[ωB97X-D3(BJ)] post-reaction complex for the gas-phase ligand metathesis SnCl₄ + AlH₃ → SnHCl₃ + AlH₂Cl, singlet spin state: Sn–Cl distance (bond broken in the reaction) = 2.93 angstrom, Sn-Cl Mayer bond order (bond broken by the reaction) = 0.29, Al–H distance (bond broken in the reaction) = 3.69 angstrom, Al-H Mayer bond order (bond broken by the reaction) = 0.00, d(Sn–H) for the bond formed by the reaction = 1.68 angstrom, Sn-H Mayer bond order (bond formed by the reaction) = 0.91
[ωB97X-D3(BJ)] transition state for the gas-phase abstraction reaction SnCl₂ + SiH₃ → SnCl + SiH₃Cl, along the doublet reaction coordinate: r(Sn–Cl) for the bond being broken = 2.60 angstrom, MBO of the breaking Sn–Cl bond = 0.50, bond-forming Si···Cl distance = 2.34 angstrom, Mayer's bond order for the nascent silicon-chlorine bond = 0.66
[PBE0-D3(BJ)] gaseous SnCl3I: Sn-Cl bond length (central atom to ligand) = 2.299 angstrom, Sn-I bond length (central atom to ligand) = 2.638 angstrom, intrinsic atomic orbital charge on the central Sn = 1.13 e, QTAIM charge on the central Sn = 1.88 e
[ωB97X-D3(BJ)] SnCl₄ + CH₃OH → Sn(CH₃O)Cl₃ + HCl (gas-phase protonolysis): r(Sn–Cl) of the reacting bond in the first reactant = 2.28 angstrom, Mayer bond index for the Sn-Cl bond that reacts in the first reactant = 1.04, Hirshfeld atomic charge on tin in reactant 1 = 0.56 e, r(H-O) for the reacting bond of reactant 2 = 0.96 angstrom, Mayer bond index for the H-O bond that reacts in the second reactant = 0.98
[ωB97X-D3(BJ)] the gas-phase ligand exchange SnCl4 + SiH2I2 → SnCl3I + SiH2ClI: r(Sn–Cl) of the reacting bond in the first reactant = 2.28 angstrom, Mayer bond index for the Sn-Cl bond that reacts in the first reactant = 1.04, Hirshfeld atomic charge on tin in reactant 1 = 0.56 e, r(Si-I) for the reacting bond of reactant 2 = 2.41 angstrom, Mayer bond index for the Si-I bond that reacts in the second reactant = 1.18, q(Si) (Hirshfeld, second reactant) = 0.24 e
[ωB97X-D3(BJ)] gaseous SnCl(OH)⁻, doublet, anion of: chloro(hydroxo)tin: Sn-Cl internuclear distance = 2.522 angstrom, Sn-O internuclear distance = 2.052 angstrom, bond angle ∠(Cl–Sn–O) = 91 °
[ωB97X-D3(BJ)] the transition state of the gas-phase protolysis SnCl4 + N2H4 → Sn(NH2NH)Cl3 + HCl, singlet path: r(Sn–Cl) for the bond being broken = 3.12 angstrom, MBO of the breaking Sn–Cl bond = 0.24, r(H–N) for the bond being broken = 1.48 angstrom, MBO of the breaking H–N bond = 0.22, bond-forming Sn···N distance = 2.06 angstrom, Mayer's bond order for the nascent tin-nitrogen bond = 0.93
[ωB97X-D3(BJ)] gaseous SnCl2(py)⁻, doublet, anion of: dichloro(pyridine)tin: distance from central Sn to ligand Cl = 2.450 angstrom, Sn-N internuclear distance = 2.135 angstrom, Cl-Sn-Cl bond angle = 94 °, bond angle ∠(Cl–Sn–N) = 94 °
[ωB97X-D3(BJ)] transition state for the gas-phase abstraction reaction SnCl₄ + SiH₃ → SnCl₃ + SiH₃Cl, along the doublet reaction coordinate: r(Sn–Cl) for the bond being broken = 2.54 angstrom, MBO of the breaking Sn–Cl bond = 0.58, bond-forming Si···Cl distance = 2.51 angstrom, Mayer's bond order for the nascent silicon-chlorine bond = 0.51
[ωB97X-D3(BJ)] gaseous SnCl3(NHtBu)⁺, doublet, cation of: (tert-butylamido)trichlorotin (remark: the ion is at best metastable): distance from central Sn to ligand Cl = 2.253 angstrom, Sn-N internuclear distance = 2.130 angstrom, minimum Cl-Sn-Cl angle = 114 °, ∠(Cl–Sn–Cl)_max = 115 °, min ∠Cl-Sn-N = 99 °, ∠(Cl–Sn–N)_max = 106 °
[ωB97X-D3(BJ)] the reactant complex of the gas-phase ligand exchange SnCl2 + Al(CH3)3 → Sn(CH3)Cl + Al(CH3)2Cl, singlet: Sn–Cl distance (bond broken in the reaction) = 2.35 angstrom, Sn-Cl Mayer bond order (bond broken by the reaction) = 0.98, Al–C distance (bond broken in the reaction) = 2.00 angstrom, Al-C Mayer bond order (bond broken by the reaction) = 0.89, d(Sn–C) for the bond formed by the reaction = 2.81 angstrom, Sn-C Mayer bond order (bond formed by the reaction) = 0.24
[ωB97X-D3(BJ)] SnCl₄ + HCOOH → Sn(HCOO)Cl₃ + HCl (gas-phase protonolysis): r(Sn–Cl) of the reacting bond in the first reactant = 2.28 angstrom, Mayer bond index for the Sn-Cl bond that reacts in the first reactant = 1.04, Hirshfeld atomic charge on tin in reactant 1 = 0.56 e, r(H-O) for the reacting bond of reactant 2 = 0.97 angstrom, Mayer bond index for the H-O bond that reacts in the second reactant = 0.95
[ωB97X-D3(BJ)] insertion SnCl₄(g) + SiCl₂(g) → Sn(SiCl₃)Cl₃(g): r(Sn–Cl) of the reacting bond in the first reactant = 2.28 angstrom, Mayer bond index for the Sn-Cl bond that reacts in the first reactant = 1.04, Hirshfeld atomic charge on tin in reactant 1 = 0.56 e
[ωB97X-D3(BJ)] gas-phase silylation reaction SnCl₄ + SiH₂Cl₂ → Sn(SiHCl₂)Cl₃ + HCl: r(Sn–Cl) of the reacting bond in the first reactant = 2.28 angstrom, Mayer bond index for the Sn-Cl bond that reacts in the first reactant = 1.04, Hirshfeld atomic charge on tin in reactant 1 = 0.56 e, r(H-Si) for the reacting bond of reactant 2 = 1.47 angstrom, Mayer bond index for the H-Si bond that reacts in the second reactant = 0.94
[ωB97X-D3(BJ)] gaseous SnCl2(NH3)⁺, doublet, cation of: amminedichlorotin: distance from central Sn to ligand Cl = 2.278 angstrom, Sn-N internuclear distance = 2.245 angstrom, Cl-Sn-Cl bond angle = 115 °, bond angle ∠(Cl–Sn–N) = 96 °
[ωB97X-D3(BJ)] complex formed between SnCl₂ and SiH₃ prior to the gas-phase abstraction yielding SnCl and SiH₃Cl, multiplicity: doublet: Sn–Cl distance (bond broken in the reaction) = 2.34 angstrom, Sn-Cl Mayer bond order (bond broken by the reaction) = 0.98, d(Si–Cl) for the bond formed by the reaction = 3.92 angstrom, Si-Cl Mayer bond order (bond formed by the reaction) = 0.04
[ωB97X-D3(BJ)] gaseous SnCl2(NMe2)2⁻, doublet, anion of: dichlorobis(dimethylamido)tin: distance from central Sn to ligand Cl = 2.554 angstrom, distance from central Sn to ligand N = 2.051 angstrom, Cl-Sn-Cl bond angle = 158 °, min ∠Cl-Sn-N = 94 °, ∠(Cl–Sn–N)_max = 100 °, N-Sn-N bond angle = 98 °
[ωB97X-D3(BJ)] gaseous SnCl2(NMe2)2⁺, doublet, cation of: dichlorobis(dimethylamido)tin: distance from central Sn to ligand Cl = 2.267 angstrom, shortest Sn–N bond length (central atom to ligand) = 1.955 angstrom, longest centre–ligand distance r_max(Sn–N) = 2.158 angstrom, Cl-Sn-Cl bond angle = 115 °, min ∠Cl-Sn-N = 98 °, ∠(Cl–Sn–N)_max = 118 °
[ωB97X-D3(BJ)] SnCl₄ + Zn(C₂H₅)₂ → Sn(C₂H₅)Cl₃ + Zn(C₂H₅)Cl ligand-exchange transition state in the gas phase, on the singlet surface: r(Sn–Cl) for the bond being broken = 2.32 angstrom, MBO of the breaking Sn–Cl bond = 0.92, r(Zn–C) for the bond being broken = 2.01 angstrom, MBO of the breaking Zn–C bond = 0.78, bond-forming Sn···C distance = 2.79 angstrom, Mayer's bond order for the nascent tin-carbon bond = 0.26
[ωB97X-D3(BJ)] gaseous SnClI3, name: chlorotriiodotin: Sn-Cl internuclear distance = 2.300 angstrom, distance from central Sn to ligand I = 2.608 angstrom, bond angle ∠(Cl–Sn–I) = 108 °, I-Sn-I bond angle = 111 °
[ωB97X-D3(BJ)] gas-phase silylation reaction SnCl₄ + SiHCl₃ → Sn(SiCl₃)Cl₃ + HCl: r(Sn–Cl) of the reacting bond in the first reactant = 2.28 angstrom, Mayer bond index for the Sn-Cl bond that reacts in the first reactant = 1.04, Hirshfeld atomic charge on tin in reactant 1 = 0.56 e, r(H-Si) for the reacting bond of reactant 2 = 1.47 angstrom, Mayer bond index for the H-Si bond that reacts in the second reactant = 0.94
[ωB97X-D3(BJ)] gaseous SnCl2(PMe3)⁺, doublet, cation of: dichloro(trimethylphosphine)tin: distance from central Sn to ligand Cl = 2.301 angstrom, Sn-P internuclear distance = 2.542 angstrom, Cl-Sn-Cl bond angle = 110 °, min ∠Cl-Sn-P = 98 °, ∠(Cl–Sn–P)_max = 99 °
[ωB97X-D3(BJ)] pre-reactive complex for the protonolysis reaction SnCl₂ + HCOOH → Sn(HCOO)Cl + HCl in the gas phase, singlet spin state: Sn–Cl distance (bond broken in the reaction) = 2.45 angstrom, Sn-Cl Mayer bond order (bond broken by the reaction) = 0.77, H–O distance (bond broken in the reaction) = 1.00 angstrom, H-O Mayer bond order (bond broken by the reaction) = 0.86, d(Sn–O) for the bond formed by the reaction = 2.32 angstrom, Sn-O Mayer bond order (bond formed by the reaction) = 0.29
[PBE0-D3(BJ)] gaseous SnCl4(NHMe2): Sn-Cl bond length (central atom to ligand) = 2.338 angstrom, Sn-N bond length (central atom to ligand) = 2.351 angstrom, intrinsic atomic orbital charge on the central Sn = 1.28 e, QTAIM charge on the central Sn = 2.11 e